Ti6C2N (P42/mnm) | r2SCAN | formation energy -0.99 eV per atom
Cr₂Li₂O₇ (P1̄) | r²SCAN+rVV10 | formation energy -1.99 eV per atom
Cs₃BSe₃ (R3̄c) | r2SCAN | formation energy -1.09 eV per atom
YCu3Ti4O12 (Im-3) | r2SCAN | formation energy -2.66 eV per atom
ZrBa₂Se₂S₂ (I4/mmm) | vdW-DF3-opt2 | formation energy -1.99 eV per atom
Bi₂AlTi₇O₂ (I4/mmm) | r2SCAN | formation energy -1.07 eV per atom
HfAlBO₅ (C2/c) | r2SCAN | formation energy -3.18 eV per atom
Ag11V12O36 (C2) | r2SCAN | formation energy -1.86 eV per atom
Nb₂S (P4/nmm) | r²SCAN+D4 | formation energy -0.79 eV per atom
ReCuO₄ (P2/c) | r2SCAN | formation energy -1.44 eV per atom
Zr(TeO3)2 (P41212) | r2SCAN | formation energy -1.92 eV per atom
Nb₃Se₂S₄ (P4₂/n) | PBEsol | formation energy -0.85 eV per atom
Hf2FeIr5B2 (P4/mbm) | r2SCAN | formation energy -0.76 eV per atom
MnWO4 (P2/c) | HSE06 | formation energy -2.16 eV per atom; vs lab value: formation enthalpy = -315.52 kcal/mol (298 K, derived using literature thermochemical data, hydrogen reduction equilibrium)
Mg₂ZnC₃N₆ (R3̄c) | r2SCAN | formation energy -0.53 eV per atom
Mo₂Hf₂SiO₁₂ (Pbcn) | r2SCAN | formation energy -2.84 eV per atom